First-principles data

Calculations on orthorhombic MgGeAs2 in Pna21, no. 33 with rev-vdW-DF2 yield an electron effective mass m* of 0.08 m0.
With HSE06, we obtain for YAuSSe in Cmm2 a calculated density of 7.222 g/cm3, a mean nearest-neighbor separation of 2.660 Å, an a-axis length of 8.969 Å, a b-axis length of 9.385 Å, a lattice parameter c of 4.337 Å and an average distance from the Au site to its 4 nearest neighbors of 2.640 Å.
Calculations on La2CuNi2 in Immm with PBEsol yield a heat of formation of -0.27 eV atom⁻¹.
With HSE06, we obtain for orthorhombic Ba2Rh4Ge2AsP in Amm2, no. 38 a D(E) averaged from about 0.4 eV below to about 0.4 eV above EF of 0.329 states/eV per atom, a modulus of rigidity (Hill average) of 47.53 GPa, an E_VRH of 119.3 GPa, a Γ-point frequency of the computational cell's topmost phonon branch of 354.1 cm⁻¹, a Poisson's ratio from the Hill-averaged bulk and shear moduli of 0.255 and a longitudinal sound velocity vl (polycrystalline) of 4.418 km s⁻¹.
Calculations on Zn2SnO4 in I-42m with vdW-DF yield a theoretical Eg^dir of 1.206 eV.
Calculations on tetragonal Rb2ZnH4 in I4/mmm, no. 139 with PBEsol yield a modulus of rigidity (Hill average) of 13.88 GPa, an E_VRH of 33.81 GPa, an elastic modulus C11 of 43.52 GPa, an elastic modulus C12 of 17.55 GPa and an elastic modulus C13 of 9.15 GPa.
Calculations on trigonal Al3GaS4F4 in P3m1, no. 156 with HSE06+D3 yield a mean atomic volume of 19.6 Å^3/atom.
With r²SCAN+D3(BJ), we obtain for triclinic Ba2Ga2TaNbO10 in P-1, no. 2 an electron effective mass m* of 1.01 m0.
With HISS, we obtain for tetragonal Ta2Cu3IrAl2 in P4mm, no. 99 (on the lattice of Ta2Ru3IrAl2) a theoretical electronic band gap of 0.00 eV.
Calculations on monoclinic AlB5P5As in Pm, no. 6 (-1% uniaxial strain along [010]) with PBEsol (remark: without LO-TO splitting) yield a highest phonon wavenumber at q = 0 (without LO–TO splitting) of 754 cm⁻¹.
With PBE0+SOC, we obtain for monoclinic InGa2As2Sb in Cm, no. 8 a mean atomic volume of 26.7 Å^3/atom.
With r2SCAN, we obtain for Li2GaVO4 in I-4 a theoretical electronic band gap of 1.36 eV.